First-principles data

HISS gives Ga_{i} in indium gallium zinc oxide (InGaZnO4) (P2/m, no. 10) (ordered cation arrangement, net magnetization 1 μB (q = +2), 0 μB (q = +1), local-minimum rather than ground-state structure for q = +1) (remark: one charge is never the lowest (negative U); the same atoms are lower as another defect; such barriers missed their lab check, and real ones can be far lower) a classical electron-capture energy barrier from the crossing of the configuration-coordinate curves, initial charge +2 of 0.01 eV, an electron capture barrier from Marcus theory (initial charge state +2) of 0.02 eV, a hole capture barrier Eb (classical, CCD, initial charge state q = +1) of 1.14 eV and a ΔEb for h⁺ capture (Marcus), initial charge state +1 of 1.42 eV. r2SCAN+rVV10//rev-vdW-DF2 gives HCOOH on the (110) surface of molybdenum precovered with 10.7 fluorine atoms per nm² (1.12 nm² of surface per periodic cell) (remark: the same calculation in rev-vdW-DF2 missed its lab check on clean surfaces; the layer rearranges into a higher form than its reference, and a lower one may exist; the layer has a lower arrangement that the search missed) an adsorption energy E_ads (negative = bound) of -1.69 eV and a ΔE_ads relative to the clean surface (positive = weaker adsorption) of 0.25 eV. rev-vdW-DF2 predicts that SiCl2I2 adsorbed on Ni-terminated δ-Ni2Si(100) (axes b < a < c) (remark: some starts fell apart, so it may be short-lived) has a shortest I–Ni bond length between adsorbate and surface of 2.51 Å, a length of the longest Cl-Si bond within the adsorbed species of 2.06 Å and a Si-I bond length of the adsorbed species of 2.51 Å. DFT-r2SCAN gives one impact of a neutral 50 eV Ar atom on clean (110) surface of tungsten (impact along the surface normal, target point offset 0.1 Å from the highest W, initial lateral distances 0.10 Å to top W and 1.48 Å to subsurface W (2.1 Å deep), substrate temperature 0 K, at the time of maximum force on the incident particle) (remark: not checked against measurements; one trajectory, not a mean) an E_pot relative to the resting slab plus the isolated projectile of 41.95 eV. DFT-r2SCAN gives a Zn atom (bonded to 4 O; to 5 O without the defect; 2.05 Å from the defect) at an O vacancy (charge 0; the missing O was bonded to 2 Ga and 1 Zn; nearest metals Ga at 1.4 Å, Ga at 1.5 Å, Zn at 2.1 Å, Ga at 2.8 Å and Ga at 3.7 Å) in non-crystalline In–Ga–Zn oxide with [In]:[Ga]:[Zn] = 2:1:1 (remark: not checked against measurements; a learned potential made the glass; with the core hole its sign may differ) an initial-state Zn 1s core-level shift (CLS) from the mean Zn binding energy in the defect-free film of 0.69 eV and an initial-state chemical shift of the Zn 1s XPS binding energy from the same atom's defect-free value of 0.40 eV. optB88-vdW//rev-vdW-DF2 gives CHCHCHO* dissociation to CCHCHO* + H* at the (111) surface of copper (remark: the same calculation in rev-vdW-DF2 missed its lab check) an ETS − EIS, with the adsorbed reactant as initial state of 1.05 eV. RPBE on r2SCAN+rVV10 geometries predicts that single In atom on free-standing monolayer 1H-MoTe2 with a single Mo vacancy (remark: not checked against measurements; a trap on the path costs more to leave; assumes that the spin changes freely; leaving the opening costs more) has a through-plane migration barrier across the sheet from the landing site of 0.44 eV. rev-vdW-DF2 predicts that the reaction cyclo[C(CHC)CHCHCHCH]* → CHCHCHC(CH)CHC* on Ru(0001) precovered with 3.9 O per nm² (1.02 nm² of surface per periodic cell) has a transition-state C–C bond length for the bond being broken of 2.01 Å, an imaginary frequency of the transition state (magnitude, rigid slab) of 402 cm-1, a transition-state net Bader charge of the adsorbate of -0.95 e and a ZPE correction to the forward barrier of -0.08 eV. r2SCAN+rVV10 predicts that the reaction Si-C + NH3 → Si-NH2 + H-C of one molecule with one Si-C bond in non-crystalline SiOCN with 11 atom % H (represented by Si40O40N18C10H14) (at one 1.86 Å bond picked as typical, with the attacked Si bonded to 2 O, 1 N and 1 C, and the leaving C to 2 H and 2 Si at angles of 109°, 110° and 112° to the bond, at the transition state) (remark: the glass is a bond-switching model) has a net charge on the attacked Si by Bader partitioning of 3.12 e, a net atomic charge of the leaving C from Bader analysis of -1.18 e, a net Bader charge on the reacting molecule's N of -1.52 e and a Bader charge of the transferred hydrogen of 0.43 e. DFT-r2SCAN predicts that the S_{Si}–Va_{Si} pair in elemental silicon-I (total magnetic moment 1 μB for q = +1 and 0 μB for q = 0) (remark: the spin is unsure; this method missed its lab check) has a (+1/0) donor level above the valence band of 0.37 eV and a (+1/0) donor level below the conduction band of 0.41 eV. scalar-relativistic r2SCAN predicts that an isolated neutral B–Ca atom pair (lowest-energy state found, separate α and β spatial orbitals) has a Nα − Nβ at R = 0.8 Å of 1, a Nα − Nβ at R = 0.9 Å of 1, a Nα − Nβ at R = 1 Å of 1, a Nα − Nβ at R = 1.1 Å of 1, a Nα − Nβ at R = 1.2 Å of 1 and a Nα − Nβ at R = 1.3 Å of 1. DFT-HSE06 gives near-interfacial V_O defect with one Cl atom added, a-SiO2 on a-InGaZnO4 (2.2 Å from interface 1 on the amorphous InGaZnO4 side) (remark: one site in one model; not checked against measurements) a binding energy with respect to atomic Cl (positive = exothermic binding), q = +1 → +1 of 4.40 eV and an Eb(Cl) at EF = EC of a-InGaZnO4 (vs. free Cl atom, Eb > 0 means bound) of 3.65 eV.